Calculated properties

With v2-sregTM, we obtain for Co3Cu2Al8 (Cmmm) a near-Fermi-level density of states (DOS, window half-width ≈ 0.4 eV) of 0.377 states/eV per atom.
Calculations on a (110)-oriented Ba2MgSO6 surface (Fm-3m, cubic) (t_film = 5.5 Å) with r²SCAN yield a valence band maximum below the vacuum level of 4.9 eV.
With r²SCAN, we obtain for substitutional Al on the Si site (site 2 of 2) in Mg3Y2Si3N8 (Pm, monoclinic) (1 out of 6) an a of 4.887 Å, a unit cell dimension b of 6.485 Å, a unit-cell parameter c of 6.167 Å, a ⟨d_NN⟩ (dopant site, 4-fold coordination) of 1.884 Å and a volume change per atom of 0.969 %.
With HISS, we obtain for RhCu3Ga3 (P6_3/m, hexagonal) a near-Fermi-level density of states (DOS, window half-width ≈ 0.4 eV) of 0.274 states/eV per atom.
With r²SCAN, we obtain for substitutional F on the B site in AlB2-type ScB2 (1 out of 16) a substitutional energy of -0.2 eV.
With GGA-PBEsol, we obtain for substitutional Rh on the S site (site 1 of 3) in Cu2C3S3 (P-1, triclinic) (1 out of 12) a near-Fermi-level density of states (DOS, window half-width ≈ 0.4 eV) of 0.298 states/eV per atom.
Calculations on a (10-10)-oriented Rb2LiCrBr6 surface (P-3m1, trigonal) (t_film = 12.6 Å) with LDA yield a valence band maximum below the vacuum level of 5.2 eV.
Calculations on a (110)-oriented Ti5Rh4Pd surface (P4/mmm, tetragonal) (t_film = 8.2 Å) with LDA (remark: doubtful: it includes the strain energy of another functional's geometry) yield a surface energy σ of 2.3 J/m2.
Calculations on K2MgSnTe4 (I-42m, tetragonal) with GGA-PBEsol yield a mean atomic volume of 33 Å³/atom.
With HISS, we obtain for a (101)-oriented U2SbN2 surface (I4/mmm, tetragonal) (t_film = 3.6 Å) (remark: doubtful: it includes the strain energy of another functional's geometry) a surface energy σ of 1.0 J/m2.
With r2SCAN+rVV10, we obtain for ordered SiSe0.5S0.5 (C2, monoclinic) a mean atomic volume of 25 Å³/atom.
Calculations on W3Ta3Al2 (Pmm2) with r²SCAN yield a formation energy of -0.1 eV per atom.